{"formula": "lithium metaarsenate", "sg": "C2/m", "xc": "DFT-PBEsol", "calculated lowest direct bandgap [eV]": 2.43}
{"formula": "Ba4Zn3Si20 (110)", "sg": "Pm-3n", "xc": "DFT (r2SCAN)", "surface energy per unit area [J/m2]": 0.95}
{"formula": "Zr36TiAl17C18", "sg": "P-6m2", "xc": "DFT (r2SCAN)", "density ρ [g cm⁻³]": 5.31, "ΔE vs. competing phases [meV per atom]": 64, "cohesive energy [eV/atom]": 6.38, "N(E_F) [per eV per atom]": 0.35}
{"formula": "Cd4SeS3", "sg": "I4/mmm", "xc": "a fit to the RPA's screening (on r2SCAN's bands)", "range-separation parameter μ [Å⁻¹]": 1.30}
{"formula": "CsKSr2Mg8Al6Si2N16", "sg": "P2/m", "case": "(100) surface", "xc": "DFT (r2SCAN)", "remark": "may be polar", "surface energy per unit area [J/m2]": 1.33}
{"formula": "CoGeTeO6", "sg": "P42nm", "xc": "DFT (r2SCAN)", "G-modulus [GPa]": 106, "elastic modulus [GPa]": 273}
{"formula": "Cs2CaCl4", "sg": "Pbam", "case": "(101) surface", "xc": "DFT (r2SCAN)", "surface energy per unit area [J/m2]": 0.19}
{"formula": "ZnInSbTe", "sg": "Pmn21", "case": "H at an interstitial site (H_i)", "xc": "DFT (r2SCAN)", "E_b of one added H atom [eV]": -1.76, "effective volume of one added hydrogen atom [Å3]": 23.5, "net cell magnetic moment change ΔM for one added H atom [μ_B]": 0.00}
{"formula": "NiRuTe4 (102)", "sg": "P21/c", "xc": "r2SCAN+rVV10", "E_vac − E_F [eV]": 4.83}
{"formula": "Ga2SiO4 (010)", "sg": "Pna21", "xc": "DFT (r2SCAN)", "surface energy per unit area [J/m2]": 0.70}
{"formula": "RbCu(OH)4", "sg": "C2/m", "xc": "r2SCAN+rVV10", "G-modulus [GPa]": 15, "elastic modulus [GPa]": 38}
{"formula": "CaMg2N2", "sg": "P-3m1", "xc": "r2SCAN+rVV10", "density ρ [g cm⁻³]": 2.98, "ΔE vs. competing phases [meV per atom]": -56, "cohesive energy [eV/atom]": 4.12}